HSE06 predicts that Hf2AgN (Cmcm) has a heat of formation of -0.95 eV/atom.

HSE06 predicts that SrAgAsO4 (Cmcm) has a calculated E_gap of 3.18 eV.

r2SCAN gives Mn3CrS6 (R-3) a heat of formation of -0.89 eV/atom.

r2SCAN predicts that Ga2GeO5 (Cmcm) has a heat of formation of -1.91 eV/atom.

r²SCAN+U, without spin-orbit coupling, over all directions predicts that Co7SnB16O32 (C2) has a m_e* of 46.48 mₑ.

r²SCAN+rVV10 gives CaMg3Si4O12 (C2) a mean atomic volume of 10.7 A^3/atom.

r2SCAN gives ordered In0.5Ga1.5O3 (Cm) a heat of formation of -1.99 eV/atom.

an optimally tuned hybrid with spin-orbit coupling predicts that AgCd2InS4 (Pmn2_1) has a calculated E_gap of 2.29 eV.

r2SCAN predicts that a (0001)-oriented surface of Nb2SnC MAX phase (P6_3/mmc) has an electron work function of 4.84 eV.

r²SCAN+rVV10 gives Ba2MgBr6 (P2_1/c) a modulus of elasticity in shear of 11 GPa and a Young's modulus E of 29 GPa.

r²SCAN+rVV10, without spin-orbit coupling, over all directions predicts that Hg3BeSe4 (I-42m) has a m_e* of 0.05 mₑ.

r2SCAN predicts that a (331)-oriented surface of cubic CeO2 has a specific surface energy of 1.09 J/m². In the lab, CeO2 (Fm-3m) shows a mean surface energy of 0.86 J/m² (surface enthalpy, hydrated surface, averaged over facets, calorimetry on nanoparticles).